Cu₃Al(001)/AlGaN₂(010) [wurtzite (10-10)] junction / r²SCAN+rVV10 / shortest film–substrate distance 1.90 angstrom / interface dipole potential step ΔV 0.156 eV
ZnₓCd₁₋ₓSe (x = 0.4375)/Zn₀.₁₈₇₅Cd₀.₁₈₇₅Mg₀.₆₂₅Se interface (substrate: InP(001)) / HSE06 with spin–orbit coupling / conduction band lineup (Zn₀.₁₈₇₅Cd₀.₁₈₇₅Mg₀.₆₂₅Se measured from Zn₀.₄₃₇₅Cd₀.₅₆₂₅Se) 0.606 eV / valence band lineup (Zn₀.₄₃₇₅Cd₀.₅₆₂₅Se measured from Zn₀.₁₈₇₅Cd₀.₁₈₇₅Mg₀.₆₂₅Se) 0.495 eV / calculated energy gap of Zn₀.₄₃₇₅Cd₀.₅₆₂₅Se 1.68 eV / calculated energy gap of Zn₀.₁₈₇₅Cd₀.₁₈₇₅Mg₀.₆₂₅Se 2.79 eV
CaZrO₃(010)/KNbO₃(100) junction, lattice match 3 / r²SCAN+rVV10 / work of separation per unit area 1.00 J/m² / shortest film–substrate distance 2.20 angstrom / interface dipole potential step ΔV 1.87 eV
ZrS2 on CdPSe3 / r²SCAN+rVV10 with HSE06 band edges (remark: this method failed a lab check: barrier for holes) / valence band lineup (CdPSe₃ measured from ZrS₂) 0.717 eV
I4/mmm Ba2PbO4(001) on I4/mmm Ba2SnO4(001) / r²SCAN+rVV10 with HSE06 band edges / valence band lineup (Ba₂PbO₄ measured from Ba₂SnO₄) 0.248 eV / conduction band lineup (Ba₂PbO₄ measured from Ba₂SnO₄) -1.76 eV
Li(111)/hexagonal Co(0001) junction / r²SCAN+rVV10 / work of separation per unit area 2.09 J/m² / shortest film–substrate distance 2.54 angstrom / work function of Li minus that of Co -2.17 eV
P-3m1 MgO2H2(0001) on Fm-3m Mg2Sn(111) / r²SCAN+rVV10 with HSE06 band edges / valence band lineup (MgO₂H₂ measured from Mg₂Sn) -5.21 eV / conduction band lineup (MgO₂H₂ measured from Mg₂Sn) 1.29 eV
MgCN₂(01-12)/TaON(100) junction / r²SCAN+rVV10 / work of separation per unit area 0.911 J/m² / shortest film–substrate distance 1.97 angstrom / interface dipole potential step ΔV -1.38 eV